Formula & Space group & Case & Theory & Remark & Result \\
\hline
hexagonal CsAs4N3O6 & P6/mmm & - & r²SCAN+D3(BJ) & - & electron band mass 0.43 m₀ \\
NbW3SSe7 & P3m1 & - & rev-vdW-DF2 & - & density of states N(E) averaged over approximately E_F ± 0.4 eV 0.248 states/eV per atom \\
tetragonal PbCd4Se2Te3 & I-4m2 & - & MS0 & - & reciprocal of the direction-averaged inverse hole effective mass 0.971 m₀ \\
Cu6MgGe & P4/mmm & - & DFT-r2SCAN & - & density of states N(E) averaged over approximately E_F ± 0.2 eV 0.311 states/eV per atom \\
rhombohedral K2FeSe2O6 & R-3m & - & DFT (LDA) & doubtful: it includes the strain energy of another functional's geometry & heat of formation -1.45 eV per atom \\
Cu2ZnGeTe4 & I-42m & - & N12 & - & cell volume per atom 26.9 Å^3/atom \\
monoclinic Ag4Cd2SnGeS8 & Pm & pressure: 3 GPa & BEEF-vdW & - & electron band mass 0.14 m₀ \\
orthorhombic Nb4Au intermetallic & Fmmm & - & BEEF-vdW & - & density of states N(E) averaged over approximately E_F ± 0.2 eV 0.924 states/eV per atom \\
tetragonal Pt3Mn4Cu intermetallic & I4/mmm & pressure: 15 GPa & DFT-PBEsol & - & density of states N(E) averaged over approximately E_F ± 0.2 eV 1.098 states/eV per atom; spin polarisation of the electronic states near the Fermi level 27.98 %; highest spin moment of any atom 2.162 μB \\
monoclinic S2As2O9 & P2_1/c & pressure: 0.5 GPa & rVV10 & - & reciprocal of the direction-averaged inverse hole effective mass 2.293 m₀ \\
C7H8Te & P21 & - & r²SCAN+D3(BJ) & - & reciprocal of the direction-averaged inverse hole effective mass 2.424 m₀ \\
ZrAgSi & I4/mmm & - & OFR2 & doubtful: it includes the strain energy of another functional's geometry & heat of formation -0.51 eV per atom \\